Simulation summary

According to PBEsol, In2CdSc (P4/mmm, No. 123) has a formation energy of -0.39 eV/atom.

At the PBEsol level, Sm2FeGe4 (Amm2) shows a density of states within about 0.2 eV of the Fermi level of 2.988 states/eV per atom, a spin polarisation near the Fermi level of 77.95 % and a largest spin moment on one atom of 5.515 μB.

At the rSCAN level, TlSc2RbSe4 (P-6m2, No. 187) (on the lattice of RbY2TlSe4) shows a hole mass (harmonic mean over directions) of 0.674 m_e.

At the HSE06 level, Cu2Se (Pn-3m, No. 224) shows a calculated smallest direct gap of 2.858 eV. Experiment gives Cu2Se (fluorite, Fm-3m) a band gap of 1.2 eV (300 K, direct, uncertain).

At the rVV10 level, C12H24MnN6O2S4 (P2_1/c, No. 14) (at 4 GPa) (remark: doubtful: the cell isn't fully relaxed; without LO-TO splitting) shows a highest zone-center phonon frequency of 3381 cm-1.

According to PBEsol, AlB2-type CrB2 (P6/mmm) (remark: without LO-TO splitting) has a highest zone-center phonon frequency of 947 cm-1.

According to HSE06, Pd2Pt3Fe2 (C2/m, No. 12) has a formation energy of -0.31 eV/atom.

At the PBEsol level, CoPbNaH6 (F-43m, No. 216) shows a bulk modulus of 44 GPa.